compound; case; theory; remark; result
fourth transition state in the aqueous cleavage of the Ge-Si bond of Ge(OH)2F-SiH3 (a cluster model of SiGe) by HF2⁻; "3 further explicit waters, etchant at 1 mol/L, associative path; at this point: 2 H transfers"; ωB97M-V/SMD//B3LYP-D4; -; "intrinsic atomic orbital partial charge on the central germanium atom 1.87 e; IAO atomic charge on the departing Si atom -0.26 e"
β-Si3N4(0001) with 6.0 OH and 6.0 NH per nm²; reaction O-H* + MoO2Br2 → O-MoOBr2(OH)*, 1.50 nm² cell; r²SCAN+rVV10; the slab has a lower form; "q_Bader of the reacting H atom at the transition state 0.62 e; q_Bader of the reacting Mo atom at the transition state 2.40 e"
L21 Ni₂HfAl; r2SCAN-relaxed structure; HSE06 + Boltzmann transport with a constant relaxation time; "the same calculation in r2SCAN missed its lab check on Hall coefficients for a constant mean free path; the mean Hall coefficient's sign depends on the scattering that is assumed"; ordinary RH at 295 K (low-field limit, negative if electron-like) 0.226 ×10⁻¹⁰ m³/C
hydroxylated (1-102)-oriented α-Al₂O₃ slab with 4.1 singly coordinated and 4.1 bridging OH groups per nm²; -; r²SCAN ΔSCF on r²SCAN+rVV10 geometries; its calibration, in a metal, may not carry over; bulk-like Al 2p3/2 binding energy at about 6 Å depth (vacuum-level reference, calibrated using one measured line) 78.97 eV